Within r2SCAN+U+rVV10, CaMnInBr5 (C2/c) is found to have an electrons per atom (filled shells, Mn 3d) of 5.2, a band centre from the valence band top (filled shells, Mn 3d) of -3.52 eV, an electrons per atom (filled shells, In 5s) of 2.0, a band centre from the valence band top (filled shells, In 5s) of -2.05 eV, an electrons per atom (filled shells, In 5p) of 0.8 and an electrons per atom (filled shells, Br 4p) of 5.6.
monoclinic Na<sub>3</sub>Ce<sub>2</sub>NpTe<sub>6</sub> (C2/m, #12) was studied in r2SCAN+rVV10, where its electrons per atom (filled shells, Te 5s) equals 1.7, its band centre from the valence band top (filled shells, Te 5s) equals -10.64 eV, its electrons per atom (filled shells, Te 5p) equals 4.7 and its band centre from the valence band top (filled shells, Te 5p) equals -2.23 eV.
hexagonal YbCo<sub>6</sub>Ge<sub>6</sub> (P6/mmm, #191) was studied in r²SCAN, where its electrons per atom (filled shells, Yb 5d) equals 2.5, its band centre from the Fermi level (filled shells, Yb 5d) equals -4.99 eV, its electrons per atom (filled shells, Yb 4f) equals 13.7, its band centre from the Fermi level (filled shells, Yb 4f) equals -0.36 eV, its electrons per atom (filled shells, Co 3d) equals 7.9 and its band centre from the Fermi level (filled shells, Co 3d) equals -2.27 eV.
Within r2SCAN+rVV10, orthorhombic CsRhUS<sub>3</sub> (Cmcm, #63) is found to have an electrons per atom (filled shells, Cs 5p) of 6.0, a band centre from the Fermi level (filled shells, Cs 5p) of -8.88 eV, an electrons per atom (filled shells, Rh 4d) of 8.1, a band centre from the Fermi level (filled shells, Rh 4d) of -2.45 eV, an electrons per atom (filled shells, U 6d) of 2.8 and an electrons per atom (filled shells, U 5f) of 2.9.
Within r²SCAN, CsKPdF6 (P3m1) is found to have an electrons per atom (filled shells, Cs 5p) of 5.9, a band centre from the valence band top (filled shells, Cs 5p) of -4.54 eV, an electrons per atom (filled shells, K 3p) of 6.0, a band centre from the valence band top (filled shells, K 3p) of -10.60 eV, an electrons per atom (filled shells, Pd 4d) of 7.5 and a band centre from the valence band top (filled shells, Pd 4d) of -3.15 eV.
monoclinic Rb<sub>3</sub>Tl<sub>2</sub>AgBr<sub>6</sub> (C2/m, #12) was studied in r2SCAN+rVV10, where its electrons per atom (filled shells, Rb 4p) equals 6.0, its band centre from the valence band top (filled shells, Rb 4p) equals -9.68 eV, its electrons per atom (filled shells, Tl 6s) equals 2.0, its band centre from the valence band top (filled shells, Tl 6s) equals -3.32 eV, its electrons per atom (filled shells, Tl 6p) equals 0.9 and its electrons per atom (filled shells, Ag 4d) equals 10.
Within r²SCAN, Ti2AuGa3 (Imm2) is found to have an electrons per atom (filled shells, Ga 4p) of 2.5 and a band centre from the Fermi level (filled shells, Ga 4p) of -4.07 eV.
tetragonal Ca<sub>2</sub>PtGe<sub>2</sub> (P4/mbm, #127) was studied in r²SCAN, where its electrons per atom (filled shells, Pt 5d) equals 9.1, its band centre from the Fermi level (filled shells, Pt 5d) equals -3.56 eV, its electrons per atom (filled shells, Ge 4s) equals 1.6, its band centre from the Fermi level (filled shells, Ge 4s) equals -8.82 eV, its electrons per atom (filled shells, Ge 4p) equals 3.5 and its band centre from the Fermi level (filled shells, Ge 4p) equals -2.80 eV.
orthorhombic Mn<sub>2</sub>FeGe<sub>3</sub> (Cmmm, #65) was studied in r²SCAN, where its electrons per atom (filled shells, Mn 3d) equals 5.9, its band centre from the Fermi level (filled shells, Mn 3d) equals -2.57 eV, its electrons per atom (filled shells, Fe 3d) equals 6.9, its band centre from the Fermi level (filled shells, Fe 3d) equals -2.60 eV, its electrons per atom (filled shells, Ge 4s) equals 1.5 and its band centre from the Fermi level (filled shells, Ge 4s) equals -9.30 eV.
cubic Laves phase PuCo<sub>2</sub> was studied in r²SCAN, where its electrons per atom (filled shells, Pu 6d) equals 2.8, its band centre from the Fermi level (filled shells, Pu 6d) equals -3.03 eV, its electrons per atom (filled shells, Pu 5f) equals 5.4, its band centre from the Fermi level (filled shells, Pu 5f) equals -1.16 eV, its electrons per atom (filled shells, Co 3d) equals 7.7 and its band centre from the Fermi level (filled shells, Co 3d) equals -2.48 eV.
trigonal GaSiPS (P3m1, #156) was studied in r2SCAN+rVV10, where its electrons per atom (filled shells, S 3p) equals 4.5 and its band centre from the valence band top (filled shells, S 3p) equals -4.01 eV.
rhombohedral LiTiSn(PO<sub>4</sub>)<sub>3</sub> (R3c, #161) was studied in r²SCAN, where its electrons per atom (filled shells, Ti 3d) equals 1.9, its band centre from the valence band top (filled shells, Ti 3d) equals -3.98 eV, its electrons per atom (filled shells, Sn 5s) equals 0.6, its band centre from the valence band top (filled shells, Sn 5s) equals -8.72 eV, its electrons per atom (filled shells, Sn 5p) equals 0.9 and its band centre from the valence band top (filled shells, Sn 5p) equals -6.04 eV.
ScZr9In2 (P4/mmm) was studied in r²SCAN, where its electrons per atom (filled shells, Sc 3d) equals 1.7, its band centre from the Fermi level (filled shells, Sc 3d) equals -1.14 eV, its electrons per atom (filled shells, Zr 4d) equals 3.1, its band centre from the Fermi level (filled shells, Zr 4d) equals -1.33 eV, its electrons per atom (filled shells, In 5s) equals 1.1 and its band centre from the Fermi level (filled shells, In 5s) equals -6.24 eV.
monoclinic HAsTeO<sub>5</sub> (P2<sub>1</sub>/c, #14) was studied in r2SCAN+rVV10, where its electrons per atom (filled shells, Te 5s) equals 1.5, its band centre from the valence band top (filled shells, Te 5s) equals -8.14 eV, its electrons per atom (filled shells, Te 5p) equals 1.8, its band centre from the valence band top (filled shells, Te 5p) equals -4.79 eV, its electrons per atom (filled shells, O 2p) equals 5.0 and its band centre from the valence band top (filled shells, O 2p) equals -2.99 eV.
Within r2SCAN+rVV10, triclinic C<sub>10</sub>H<sub>10</sub>CoF<sub>6</sub>O<sub>5</sub> (P-1, #2) is found to have an electrons per atom (filled shells, O 2p) of 4.8, a band centre from the valence band top (filled shells, O 2p) of -5.27 eV, an electrons per atom (filled shells, F 2p) of 5.0 and a band centre from the valence band top (filled shells, F 2p) of -7.16 eV.
Ba3Rh4Ga4 (I-43m) was studied in r²SCAN, where its electrons per atom (filled shells, Ga 4p) equals 2.3 and its band centre from the Fermi level (filled shells, Ga 4p) equals -2.31 eV.